DFT results

Crystal; Symmetry; Case; observed; Theory; Result
TaSiC2; P3m1; -; -; DFT-PBEsol; "lattice parameter a 3.214 Å; c 10.88 Å; density 7.950 g cm⁻³; average distance from each atom to its closest neighbor 1.960 Å"
willemite-II silicon nitride; -; -1% biaxial strain in the (111) plane; unstrained Si3N4 (amorphous): band gap = 5.0 eV (approximate value); DFT-PBE; computed electronic band gap 4.1 eV
FeRhNi2; Pmm2; -; -; MACE-MPA-0 (machine-learned potential); bulk elastic modulus 206 GPa
Y6AlN7; C2/m; -; -; SevenNet-l3i5 (machine-learned potential); "G_H 94.42 GPa; polycrystalline Young's modulus (Hill) 235.8 GPa; Poisson's ratio (Hill) 0.249; longitudinal acoustic velocity (polycrystalline average) 7.138 km/s; polycrystalline transverse sound velocity 4.129 km/s; θ_D from elastic constants 564.8 K"